First-principles data

La2ZnPtO6 (space group R-3) was studied in r²SCAN, where its formation energy equals -2.45 eV/atom.

Within LDA, MgZr6Bi2 (space group P-62m) (remark: doubtful: it includes the strain energy of another functional's geometry) is found to have a formation energy of -0.16 eV/atom.

Y6Rh2AlIn5Ge4 (space group Amm2) was studied in GAM (remark: doubtful: it includes the strain energy of another functional's geometry), where its formation energy equals -0.52 eV/atom.

Within r²SCAN, NbW8 (space group I4/mmm) is found to have a formation energy of -0.03 eV/atom.

Within PBEsol, Sc5GeS4 (space group I4/m) is found to have a formation energy of -1.81 eV/atom.

Co3Si7 (space group Im-3m) was studied in LDA (remark: doubtful: it includes the strain energy of another functional's geometry), where its formation energy equals -0.50 eV/atom.

Within OFR2, Ti4Nb3Pt2 (space group P-3m1) (remark: doubtful: it includes the strain energy of another functional's geometry) is found to have a formation energy of -0.51 eV/atom.

Within r2SCAN+SOC, BaZnSe2 (space group P42/m) (remark: doubtful: it includes the strain energy of another functional's geometry) is found to have a formation energy of -1.51 eV/atom.

Ca2Ni2Ga3 (space group C2/m) was studied in PBEsol, where its formation energy equals -0.50 eV/atom.

SrAl2S4 (space group I422) was studied in MS1, where its formation energy equals -1.60 eV/atom.

Within MACE-MPA-0 (machine-learned potential), Sr2Pd3 (space group Cmce) is found to have a formation energy of -0.63 eV/atom.

Zr6MnSnPb (space group P-6) was studied in LDA, where its formation energy equals -0.33 eV/atom.

Within mBEEF, Y4IrIn (space group F-43m) (remark: doubtful: it includes the strain energy of another functional's geometry) is found to have a formation energy of -0.65 eV/atom.

Cs2PdS2 (space group Cmc21) was studied in r2SCAN+SOC (remark: doubtful: it includes the strain energy of another functional's geometry), where its formation energy equals -1.05 eV/atom.

Within SG4, W2RuIr4Cu (space group P3m1) (remark: doubtful: it includes the strain energy of another functional's geometry) is found to have a formation energy of -0.08 eV/atom.

Within vdW-DF3-opt1, Rh3Al4 (space group R-3m) (remark: doubtful: it includes the strain energy of another functional's geometry) is found to have a formation energy of -0.90 eV/atom.

Within LDA, Sr4Ag4TeS3Br4 (space group I4mm) (remark: doubtful: it includes the strain energy of another functional's geometry) is found to have a formation energy of -1.47 eV/atom.

LaIr2SnSb (space group P4/nmm) was studied in PBEsol, where its formation energy equals -0.64 eV/atom.

NaAg2PS4 (space group I-42m) was studied in HSE06, where its formation energy equals -0.52 eV/atom.

Within r2SCAN+rVV10, Ti5As2S (space group Pbam) (remark: doubtful: it includes the strain energy of another functional's geometry) is found to have a formation energy of -1.11 eV/atom.

Within WC, In6N5As (space group P31m) (remark: doubtful: it includes the strain energy of another functional's geometry) is found to have a formation energy of -0.08 eV/atom.

Within MACE-MPA-0 (machine-learned potential), a sheet of TiSn2Pt2Se10 (space group C2/m) (1L nanosheet) (remark: doubtful: it includes the strain energy of another functional's geometry) is found to have a formation energy of -0.49 eV/atom.

Within HSE06, C40 VSi2 (space group P6222) (remark: doubtful: it includes the strain energy of another functional's geometry) is found to have a formation energy of -0.54 eV/atom. Experiment gives it a formation enthalpy of -30 kcal/mol (298 K).

Ag2CuSnS4 (space group I-4) was studied in PBEsol, where its formation energy equals -0.25 eV/atom.